{"compound": "ScHf3Co8", "space_group": "R3m", "method": "MACE-MPA-0 (machine-learned potential)", "elastic constant C44 [GPa]": 49.58, "Poisson's ratio (Hill average)": 0.359, "longitudinal speed of sound in a polycrystal [km/s]": 4.750, "transverse speed of sound in a polycrystal [km/s]": 2.228, "elastic Debye temperature [K]": 312.8}
{"compound": "Ca2NiN2", "space_group": "I4/mmm", "system": "[001]–[110] shear strain: +2.4%", "method": "GGA-PBEsol", "remark": "doubtful: it relaxed to a cell whose proportions differ from the given one's by over 8%", "net magnetic moment [μB per atom]": 0.00}
{"compound": "MnRuBr6", "space_group": "C2/m", "system": "biaxially strained by -2.4% in the (010) plane", "method": "HSE06 hybrid DFT", "net magnetic moment [μB per atom]": 0.87}
{"compound": "SrPt4Bi6", "space_group": "C2/c", "method": "GGA-PBEsol", "density of states within about 0.4 eV of the Fermi level [states/eV per atom]": 0.306}
{"compound": "Cu4PtNi", "space_group": "Pm", "method": "GGA-PBEsol", "density of states within about 0.4 eV of the Fermi level [states/eV per atom]": 0.591}
{"compound": "Pd4AgGa", "space_group": "Cmmm", "method": "r2SCAN meta-GGA", "density of states within about 0.2 eV of the Fermi level [states/eV per atom]": 0.331}
{"compound": "Ag3PSe4", "space_group": "Pmn21", "method": "PET-OMat-S+D3(BJ) (machine-learned potential)", "volume [Å³ per atom]": 23.6}
{"compound": "Lu2Ge2Te7", "space_group": "C2/m", "method": "PET-OMAD-S (machine-learned potential)", "formation energy [eV per atom]": -0.30}
{"compound": "CuAlS2", "space_group": "P42/m", "method": "WC", "remark": "doubtful: it relaxed to a cell whose proportions differ from the given one's by over 8%", "formation energy [eV per atom]": -0.72}
{"compound": "Cs2SnBrI3", "space_group": "I4mm", "method": "HSE06 hybrid DFT", "calculated smallest direct gap [eV]": 1.369}
{"compound": "Cu2BiScSe4", "space_group": "Pmm2", "method": "PET-OMat-S+D3(BJ) (machine-learned potential)", "energy relative to the I-42m order [meV/atom]": -2.861}
{"compound": "Sr3RuO6", "space_group": "C2/m", "method": "MACE-MPA-0 (machine-learned potential)", "formation energy [eV per atom]": -2.26}